Simulation summary

Task: estimate the DFT (r2SCAN) result for Bi replacing Cu in trigonal CuZnO2 [P3m1] (11.1% Bi-doped).
Answer: lattice constant a 3.236 Å, lattice constant c 5.311 Å, mean distance from the doped site to its 4 nearest neighbours 2.230 Å and change in volume per atom 3.767 %

Task: estimate the r²SCAN+D3(BJ)-ATM result for the (10-10) surface of MgSc4PtCu2 [R-3m] (5.4 Å film) (remark: doubtful: it includes the strain energy of another functional's geometry).
Answer: surface energy 1.60 J/m2